Simulation summary

LaCuAs2 in P4/nmm by r²SCAN -> mean energy of the filled arsenic 4s states measured from the Fermi level -10.71 eV, n(As 4p) per atom summed over filled states 3.7, mean energy of the filled arsenic 4p states measured from the Fermi level -2.86 eV
Zr2PdAu in Pmc21 by r²SCAN -> V/N 19.7 Å³ per atom
TlInCl2 in P4mm by r2SCAN + spin-orbit coupling -> spin-orbit-induced spin splitting in the valence band 23 meV, CB spin splitting 310 meV
Ba4Ag2Zn in I4/mmm by r²SCAN -> volume-specific absorption cross-section σ_abs/V of a small sphere in H₂O (400–700 nm) 32 μm²/μm³, volume-specific absorption cross-section σ_abs/V of a small sphere in H₂O (700–1350 nm) 12 μm²/μm³
Ba(BF4)(PF6) in P-62m by r²SCAN -> r²SCAN bandgap excluding SOC 8.59 eV
BaSr3Te4 in Pm-3m by r2SCAN+rVV10 -> ratio of bulk modulus to shear modulus 1.63, longitudinal sound velocity 3.63 km/s, S-wave velocity V_S 2.11 km/s, mean sound velocity v_m 2.34 km/s, Debye temperature θ_D 206 K, minimum lattice thermal conductivity κ_min 0.38 W/(m·K)
Li3InRh2O6 in C2/m by r²SCAN -> average atomic basin volume of lithium from Bader analysis 3.1 Å³, average atomic basin volume of indium from Bader analysis 11.2 Å³, average atomic basin volume of rhodium from Bader analysis 11.8 Å³, average atomic basin volume of oxygen from Bader analysis 12.4 Å³
Sc3Pd2Cu in P-3m1 by r²SCAN -> V/N 17.6 Å³ per atom
La6MgAg5 in Immm by r²SCAN -> stiffness coefficient c11 76.1 GPa, stiffness coefficient c12 44.4 GPa, stiffness coefficient c13 30.3 GPa, stiffness coefficient c22 65.8 GPa, stiffness coefficient c23 43.4 GPa, stiffness coefficient c33 76.6 GPa
SrCuMn2Se4 in Cmcm by r²SCAN -> magnetic moment 1.12 μB/atom
Y2GaSn in Amm2 by r²SCAN -> D(E_F) 0.64 per eV per atom
YSc3Se6 in P2_1/m by r²SCAN -> electron effective mass for density of states calculations 0.99 mₑ, 300 K effective density of conduction-band states N_C 2.5e+19 cm⁻³, energy separation between the two lowest conduction bands 0.33 eV, m_h* 0.77 mₑ, DOS effective mass m*_DOS (holes) 1.4 mₑ, VB effective density of states at room temperature 4e+19 cm⁻³